| formula | case | functional | remark | shortest bond length Ir-Ir [Å] | longest bond length Ir-Ir [Å] | bond length Ir-C (to the adsorbate) [Å] |
|---|---|---|---|---|---|---|
| pristine Ir(111) | surface Ir atom (bonded to 9 Ir, and to C of the adsorbate; level with the adsorbate-free surface's top heavy atom) beside intact adsorbed (1,3-cyclohexadiene)(methylcyclopentadienyl)iridium, adsorbed at an areal density of 0.98/nm² | r2SCAN+rVV10 | partly dissociated, with a bond stretched by over 18% | 2.69 | 2.78 | 2.10 |